With HSE06 on r²SCAN geometries, we obtain for an O atom (bonded to 1 In and 2 Ga at 1.84 to 2.10 Å) in low-density a-InGaZnO4 (ρ = 5.24 g/cm³) (quenched structure 5, no defects) (remark: such values missed their lab check; a learned potential made the glass) an electric quadrupole coupling constant C_Q of the O-17 nucleus of 5.67 MHz. Calculations on the removal of one surface atom as SiBr4(g) on initially bare Si0.5Ge0.5(100), with buckled dimers (p(2×2)), after adsorbing 6.5 Br per nm² (surface unit cell of 1.23 nm²) with r²SCAN+rVV10 (remark: not checked against measurements; an upper bound; one random arrangement of the alloy) yield a minimum removal energy over the sites sampled, any ligands coming from the surface of 4.16 eV.